indium arsenide [#216], in biaxial tension in (110), equal strains in the plane, free along its normal by r²SCAN -> ΔV/V0 at 12% biaxial strain 19.2 %, ΔV/V0 at 14% biaxial strain 22.9 %, ΔV/V0 at 16% biaxial strain 26.8 %, ΔV/V0 at 18% biaxial strain 30.6 %, ΔV/V0 at 20% biaxial strain 34.4 %, ΔV/V0 at 22% biaxial strain 38.3 %
gallium antimonide [#216], in shear on (111) along [1-10], other stresses relaxed by r²SCAN -> change in volume when sheared to 21% strain -0.7 %, change in volume when sheared to 24.5% strain -1.1 %, change in volume when sheared to 28% strain -1.8 %, change in volume when sheared to 31.5% strain -2.7 %, change in volume when sheared to 35% strain -3.6 %
BAs [F-43m], under a constant hydrostatic pressure of 8 GPa, in shear on (111) along [11-2], other stresses relaxed, stress and strain counted from the hydrostatic state by r²SCAN -> change in volume when sheared to 42% strain -2.6 %, change in volume when sheared to 45.5% strain -3.0 %, change in volume when sheared to 49% strain -3.3 %, change in volume when sheared to 52.5% strain -3.6 %, change in volume when sheared to 56% strain -4.1 %
TaSi2 [P6222], C40 structure, in tension along [2-1-10], other stresses relaxed by r²SCAN -> relative change in volume ΔV/V0 under 1% tensile strain 0.7 %, relative change in volume ΔV/V0 under 2.5% tensile strain 1.7 %, relative change in volume ΔV/V0 under 5% tensile strain 3.5 %, relative change in volume ΔV/V0 under 7.5% tensile strain 5.3 %, relative change in volume ΔV/V0 under 10% tensile strain 7.1 %, relative change in volume ΔV/V0 under 12.5% tensile strain 8.9 %
ZrN [Fm-3m], under a constant hydrostatic pressure of 4 GPa, in tension along [100], other stresses relaxed, stress and strain counted from the hydrostatic state by r²SCAN -> relative change in volume ΔV/V0 under 1% tensile strain 0.6 %, relative change in volume ΔV/V0 under 2.5% tensile strain 1.6 %, relative change in volume ΔV/V0 under 5% tensile strain 3.4 %, relative change in volume ΔV/V0 under 7.5% tensile strain 5.1 %
CoFe [Pm-3m], in tension along [100], other stresses relaxed by GGA-PBEsol -> relative change in volume ΔV/V0 under 12.5% tensile strain 1.4 %, relative change in volume ΔV/V0 under 13.1% tensile strain 1.4 %, relative change in volume ΔV/V0 under 13.8% tensile strain 1.3 %, relative change in volume ΔV/V0 under 15% tensile strain 1.1 %
pentatitanium trisilicide [#193], Mn5Si3-type structure, in tension along [0001], other stresses relaxed by r²SCAN (remark: run without spin, though a magnetic state lies lower at the highest stress; past the first instability in r2SCAN) -> relative change in volume ΔV/V0 under 10% tensile strain 7.5 %, relative change in volume ΔV/V0 under 12.5% tensile strain 9.3 %, relative change in volume ΔV/V0 under 15% tensile strain 11.0 %, relative change in volume ΔV/V0 under 17.5% tensile strain 12.7 %, relative change in volume ΔV/V0 under 20% tensile strain 14.2 %, relative change in volume ΔV/V0 under 22.5% tensile strain 15.5 %
platinum dialuminide [#225], fluorite-type structure, in compression along [111], other stresses relaxed by r²SCAN -> ΔV/V0 at a compressive strain of 0.8% -0.3 %, ΔV/V0 at a compressive strain of 2% -0.6 %, ΔV/V0 at a compressive strain of 4% -1.3 %, ΔV/V0 at a compressive strain of 6% -2.1 %
molybdenum [#229], ordered Sn-for-Mo substitution (1 per 16 Mo sites), neutral Mo15Sn cell of symmetry Pm-3m, in tension along [100], other stresses relaxed by r²SCAN -> relative change in volume ΔV/V0 under 15% tensile strain 4.7 %, relative change in volume ΔV/V0 under 17.5% tensile strain 4.8 %
iron [#229], in shear on (123) along [11-1], other stresses relaxed by GGA-PBEsol -> change in volume when sheared to 19.5% strain 2.1 %, change in volume when sheared to 21% strain 2.3 %, change in volume when sheared to 21.9% strain 2.4 %, change in volume when sheared to 22.8% strain 2.5 %, change in volume when sheared to 24.5% strain 2.6 %
zinc selenide [#216], in tension along [110], other stresses relaxed by r²SCAN -> relative change in volume ΔV/V0 under 30% tensile strain 3.4 %, relative change in volume ΔV/V0 under 32.5% tensile strain 2.8 %, relative change in volume ΔV/V0 under 35% tensile strain 2.0 %
ZnO [P63mc], wurtzite structure, under a constant hydrostatic tension of 2 GPa, in tension along [2-1-10], other stresses relaxed, stress and strain counted from the hydrostatic state by r²SCAN -> relative change in volume ΔV/V0 under 15% tensile strain 0.8 %, relative change in volume ΔV/V0 under 17.5% tensile strain -0.2 %, relative change in volume ΔV/V0 under 18.2% tensile strain -0.6 %, relative change in volume ΔV/V0 under 20% tensile strain -2.5 %
InP [F-43m], ordered alloy with As on 1 of 8 P sites, neutral In8P7As cell of symmetry F-43m, in tension along [111], other stresses relaxed by r²SCAN -> relative change in volume ΔV/V0 under 15% tensile strain 10.5 %, relative change in volume ΔV/V0 under 16.4% tensile strain 11.8 %, relative change in volume ΔV/V0 under 17.5% tensile strain 12.9 %, relative change in volume ΔV/V0 under 18.8% tensile strain 14.3 %, relative change in volume ΔV/V0 under 20% tensile strain 15.8 %
PtCoO2 [R-3m], delafossite structure, in tension along [10-10], other stresses relaxed by r²SCAN -> relative change in volume ΔV/V0 under 15% tensile strain 9.1 %, relative change in volume ΔV/V0 under 17.5% tensile strain 10.8 %, relative change in volume ΔV/V0 under 20% tensile strain 12.6 %, relative change in volume ΔV/V0 under 22.5% tensile strain 14.4 %, relative change in volume ΔV/V0 under 25% tensile strain 16.3 %
CuPd [Pm-3m], in tension along [111], other stresses relaxed by r²SCAN (remark: past the first instability in r2SCAN) -> relative change in volume ΔV/V0 under 25% tensile strain 10.4 %
vanadium nitride [#225], in shear on (111) along [11-2], other stresses relaxed by r²SCAN (remark: in r2SCAN the structure is unstable, or nearly so, even before it's strained) -> change in volume when sheared to 42% strain 11.1 %, change in volume when sheared to 45.5% strain 13.3 %, change in volume when sheared to 49% strain 15.7 %, change in volume when sheared to 52.5% strain 18.3 %, change in volume when sheared to 56% strain 21.0 %, change in volume when sheared to 59.5% strain 23.6 %
niobium nitride [#225], in uniaxial strain normal to (110), lateral lattice held by r²SCAN (remark: in r2SCAN the structure is unstable, or nearly so, even before it's strained) -> relative change in volume ΔV/V0 under 36% tensile strain 36.0 %, relative change in volume ΔV/V0 under 39% tensile strain 39.0 %, relative change in volume ΔV/V0 under 42% tensile strain 42.0 %, relative change in volume ΔV/V0 under 45% tensile strain 45.0 %, relative change in volume ΔV/V0 under 48% tensile strain 48.0 %
TaAl3 [I4/mmm], D022 structure, under a constant hydrostatic tension of 2 GPa, in tension along [100], other stresses relaxed, stress and strain counted from the hydrostatic state by r²SCAN (remark: past the first instability in r2SCAN) -> relative change in volume ΔV/V0 under 13.8% tensile strain 7.9 %, relative change in volume ΔV/V0 under 15% tensile strain 8.4 %, relative change in volume ΔV/V0 under 15.6% tensile strain 8.5 %, relative change in volume ΔV/V0 under 16.2% tensile strain 8.0 %, relative change in volume ΔV/V0 under 17.5% tensile strain 1.5 %
boron nitride [#194], layered hexagonal structure, in tension along [2-1-10], other stresses relaxed by r²SCAN+rVV10 (remark: past the first instability in r2SCAN+rVV10) -> relative change in volume ΔV/V0 under 25% tensile strain 14.7 %, relative change in volume ΔV/V0 under 27.5% tensile strain 15.3 %, relative change in volume ΔV/V0 under 30% tensile strain 16.0 %, relative change in volume ΔV/V0 under 32.5% tensile strain 15.9 %, relative change in volume ΔV/V0 under 35% tensile strain 15.3 %, relative change in volume ΔV/V0 under 37.5% tensile strain 14.4 %